{"formula": "RbIn4Br5", "sg": "P4/mmm", "xc": "HSE06 hybrid DFT", "theoretical least direct gap [eV]": 2.02}
{"formula": "Hg₂GeS₄", "sg": "I-4", "xc": "HSE06 hybrid DFT", "theoretical least direct gap [eV]": 2.01}
{"formula": "TaAg₃Te₄", "sg": "P-43m", "xc": "HSE06 hybrid DFT", "theoretical least direct gap [eV]": 2.32}
{"formula": "Ba2HfS4", "sg": "I4/mmm", "xc": "HSE06 hybrid DFT", "theoretical least direct gap [eV]": 1.83}
{"formula": "Mg₂PbF₆", "sg": "P-31m", "xc": "HSE06 hybrid DFT", "theoretical least direct gap [eV]": 6.75}
{"formula": "NbCsO₃", "sg": "Amm2", "xc": "HSE06 hybrid DFT", "theoretical least direct gap [eV]": 5.65}
{"formula": "TlCuBe2Te4", "sg": "I-42m", "xc": "HSE06 hybrid DFT", "theoretical least direct gap [eV]": 1.15}
{"formula": "Au₂RbCs₄Cl₃", "sg": "P4/mmm", "xc": "HSE06 hybrid DFT", "theoretical least direct gap [eV]": 2.67}
{"formula": "Li2Cd2GePo5", "sg": "C2", "xc": "HSE06 hybrid DFT", "theoretical least direct gap [eV]": 0.84, "density [g/cm³]": 6.42, "energy above competing phases [meV/atom]": 51}
{"formula": "Ga₂CaBr₄", "sg": "Cmmm", "xc": "HSE06 hybrid DFT", "theoretical least direct gap [eV]": 2.70}
{"formula": "zavaritskite (BiOF)", "xc": "HSE06 hybrid DFT", "theoretical least direct gap [eV]": 4.52, "theoretical band gap with spin-orbit coupling [eV]": 4.06, "density [g/cm³]": 9.29, "energy above competing phases [meV/atom]": 7, "observed": "band gap 3.4 eV, band gap 3.64 eV, density 9.1 g/cm³ (E0_1 type)"}
{"formula": "BiMnK", "sg": "P4/nmm", "xc": "HSE06 hybrid DFT", "theoretical least direct gap [eV]": 1.20}
{"formula": "BiNaP₂Se₆", "sg": "Pc", "xc": "r2SCAN meta-GGA", "theoretical least direct gap [eV]": 1.56}
{"formula": "delafossite CuBO₂", "xc": "HSE06 hybrid DFT", "theoretical least direct gap [eV]": 3.29, "density [g/cm³]": 5.90, "energy above competing phases [meV/atom]": 782}
{"formula": "Nd₃SrON₃", "sg": "P4/mmm", "xc": "HSE06 hybrid DFT", "remark": "4f levels left out", "theoretical least direct gap [eV]": 0.77}
{"formula": "CsTaO3", "sg": "R3m", "xc": "HSE06 hybrid DFT", "theoretical least direct gap [eV]": 5.04}
{"formula": "LiPH₂", "sg": "Fddd", "xc": "r2SCAN+rVV10", "theoretical least direct gap [eV]": 2.90}
{"formula": "PdKCsC₂", "sg": "P3m1", "xc": "HSE06 hybrid DFT", "theoretical least direct gap [eV]": 2.47}
{"formula": "LuNaSe₂", "sg": "R-3m", "xc": "HSE06 hybrid DFT", "theoretical least direct gap [eV]": 3.91}
{"formula": "RbBiO2", "sg": "R-3m", "xc": "r2SCAN meta-GGA", "theoretical least direct gap [eV]": 2.00}
{"formula": "YNaO₂", "sg": "P6₃/mmc", "xc": "HSE06 hybrid DFT", "theoretical least direct gap [eV]": 5.69}
{"formula": "1T-HfS₂", "xc": "HSE06+D3", "theoretical least direct gap [eV]": 2.67, "density [g/cm³]": 6.31, "observed": "density 6.03 g/cm³"}
{"formula": "FeOsP8", "sg": "C2", "xc": "HSE06 hybrid DFT", "theoretical least direct gap [eV]": 1.91}
{"formula": "Sn₃PbTe₄", "sg": "Pm-3m", "xc": "HSE06 hybrid DFT", "theoretical least direct gap [eV]": 0.28}
{"formula": "CrSBr", "sg": "Pmmn", "xc": "HSE06 hybrid DFT", "theoretical least direct gap [eV]": 1.87, "observed": "band gap 1.5 eV (FeOCl type, electronic gap, approximate)"}
{"formula": "YLa₃O₄F₄", "sg": "P-43m", "xc": "HSE06 hybrid DFT", "theoretical least direct gap [eV]": 5.93}
{"formula": "NaBO₂", "sg": "R-3c", "xc": "r2SCAN meta-GGA", "theoretical least direct gap [eV]": 4.91}
{"formula": "CrCdSe₂", "sg": "I2₁2₁2₁", "xc": "HSE06 hybrid DFT", "theoretical least direct gap [eV]": 1.12}
{"formula": "SeO₂", "sg": "Cc", "xc": "r2SCAN meta-GGA", "theoretical least direct gap [eV]": 4.03}
{"formula": "Mn₂K₂SbP", "sg": "P4mm", "xc": "HSE06 hybrid DFT", "theoretical least direct gap [eV]": 1.47}
{"formula": "Ca₂NH", "sg": "Fd-3m", "xc": "HSE06 hybrid DFT", "theoretical least direct gap [eV]": 2.51, "density [g/cm³]": 2.47, "energy above competing phases [meV/atom]": -39}
{"formula": "TaOBr2", "sg": "Pmmn", "xc": "HSE06 hybrid DFT", "theoretical least direct gap [eV]": 1.96}